Simulation summary

Boltzmann equation in PET-MAD, on a structure that the potential relaxed and DFT didn't run on ordered CaTe0.25Se0.75 in R3m, temperature: 300 finished: coherence (tunnelling) conductivity normalised to total κL at room temperature (BTE, MLIP force constants) = 2.12 %, relative weight of the four-phonon channel in the scattering of phonons that carry heat, from MLIP-based Boltzmann transport at room temperature = 13.5 %, phonon MFP at 50% of cumulative κL at room temperature from the Boltzmann transport equation with an MLIP = 21.0 nm, lattice thermal conductivity κa at room temperature (Boltzmann transport, ML potential) = 4.28 W/(m K), κ_lat along the b axis at room temperature from the phonon Boltzmann equation with a machine-learned potential = 4.28 W/(m K), lattice thermal conductivity along the c axis at room temperature (BTE, MLIP) = 1.77 W/(m K)
Boltzmann equation in PET-MAD, on a structure that the potential relaxed and DFT didn't run on Ag2Ga2TeS3 in C2, temperature: 300 finished: coherence (tunnelling) conductivity normalised to total κL at room temperature (BTE, MLIP force constants) = 17.10 %, relative weight of the four-phonon channel in the scattering of phonons that carry heat, from MLIP-based Boltzmann transport at room temperature = 23.8 %, phonon MFP at 50% of cumulative κL at room temperature from the Boltzmann transport equation with an MLIP = 7.5 nm, lattice thermal conductivity κa at room temperature (Boltzmann transport, ML potential) = 0.69 W/(m K), κ_lat along the b axis at room temperature from the phonon Boltzmann equation with a machine-learned potential = 0.65 W/(m K), lattice thermal conductivity along the c axis at room temperature (BTE, MLIP) = 0.73 W/(m K)
Boltzmann equation in PET-MAD, on a structure that the potential relaxed and DFT didn't run on boron trioxide-II, temperature: 300 finished: coherence (tunnelling) conductivity normalised to total κL at room temperature (BTE, MLIP force constants) = 0.36 %, relative weight of the four-phonon channel in the scattering of phonons that carry heat, from MLIP-based Boltzmann transport at room temperature = 1.8 %, phonon MFP at 50% of cumulative κL at room temperature from the Boltzmann transport equation with an MLIP = 138.2 nm, lattice thermal conductivity κa at room temperature (Boltzmann transport, ML potential) = 111.18 W/(m K), κ_lat along the b axis at room temperature from the phonon Boltzmann equation with a machine-learned potential = 92.04 W/(m K), lattice thermal conductivity along the c axis at room temperature (BTE, MLIP) = 104.50 W/(m K) [measured: B2O3 (amorphous): thermal conductivity = 0.52 W/(m K) (298 K, hot-wire)]
Boltzmann equation in PET-OMAD, on a structure that the potential relaxed and DFT didn't run on Al2Ge4O10(O2) in P-1, temperature: 300, grain: 20 finished: coherence (tunnelling) conductivity normalised to total κL at room temperature (BTE, MLIP force constants) = 3.05 %, relative weight of the four-phonon channel in the scattering of phonons that carry heat, from MLIP-based Boltzmann transport at room temperature = 9.7 %, phonon MFP at 50% of cumulative κL at room temperature from the Boltzmann transport equation with an MLIP = 42.0 nm, lattice thermal conductivity κa at room temperature (Boltzmann transport, ML potential) = 13.91 W/(m K), κ_lat along the b axis at room temperature from the phonon Boltzmann equation with a machine-learned potential = 13.57 W/(m K), lattice thermal conductivity along the c axis at room temperature (BTE, MLIP) = 1.60 W/(m K)
Boltzmann equation in PET-MAD, on a structure that the potential relaxed and DFT didn't run on CaFe2O4-type CaCo2O4, temperature: 300 finished: coherence (tunnelling) conductivity normalised to total κL at room temperature (BTE, MLIP force constants) = 1.92 %, relative weight of the four-phonon channel in the scattering of phonons that carry heat, from MLIP-based Boltzmann transport at room temperature = 3.7 %, phonon MFP at 50% of cumulative κL at room temperature from the Boltzmann transport equation with an MLIP = 63.6 nm, lattice thermal conductivity κa at room temperature (Boltzmann transport, ML potential) = 16.98 W/(m K), κ_lat along the b axis at room temperature from the phonon Boltzmann equation with a machine-learned potential = 47.04 W/(m K), lattice thermal conductivity along the c axis at room temperature (BTE, MLIP) = 19.62 W/(m K)
Boltzmann equation in PET-MAD, on a structure that the potential relaxed and DFT didn't run on yttrium(III) sulfide in C2/m, temperature: 300 finished: coherence (tunnelling) conductivity normalised to total κL at room temperature (BTE, MLIP force constants) = 5.25 %, relative weight of the four-phonon channel in the scattering of phonons that carry heat, from MLIP-based Boltzmann transport at room temperature = 6.6 %, phonon MFP at 50% of cumulative κL at room temperature from the Boltzmann transport equation with an MLIP = 19.4 nm, lattice thermal conductivity κa at room temperature (Boltzmann transport, ML potential) = 2.73 W/(m K), κ_lat along the b axis at room temperature from the phonon Boltzmann equation with a machine-learned potential = 4.96 W/(m K), lattice thermal conductivity along the c axis at room temperature (BTE, MLIP) = 1.58 W/(m K)
Boltzmann equation in PET-MAD, on a structure that the potential relaxed and DFT didn't run on SrTiB2O6 in R-3, temperature: 300 finished: coherence (tunnelling) conductivity normalised to total κL at room temperature (BTE, MLIP force constants) = 9.89 %, relative weight of the four-phonon channel in the scattering of phonons that carry heat, from MLIP-based Boltzmann transport at room temperature = 8.0 %, phonon MFP at 50% of cumulative κL at room temperature from the Boltzmann transport equation with an MLIP = 13.0 nm, lattice thermal conductivity κa at room temperature (Boltzmann transport, ML potential) = 5.02 W/(m K), κ_lat along the b axis at room temperature from the phonon Boltzmann equation with a machine-learned potential = 5.02 W/(m K), lattice thermal conductivity along the c axis at room temperature (BTE, MLIP) = 3.42 W/(m K)
Boltzmann equation in PET-MAD, on a structure that the potential relaxed and DFT didn't run on Sr3B2O6 in R-3c, temperature: 300 finished: coherence (tunnelling) conductivity normalised to total κL at room temperature (BTE, MLIP force constants) = 41.14 %, relative weight of the four-phonon channel in the scattering of phonons that carry heat, from MLIP-based Boltzmann transport at room temperature = 19.4 %, phonon MFP at 50% of cumulative κL at room temperature from the Boltzmann transport equation with an MLIP = 1.5 nm, lattice thermal conductivity κa at room temperature (Boltzmann transport, ML potential) = 1.21 W/(m K), κ_lat along the b axis at room temperature from the phonon Boltzmann equation with a machine-learned potential = 1.21 W/(m K), lattice thermal conductivity along the c axis at room temperature (BTE, MLIP) = 1.02 W/(m K)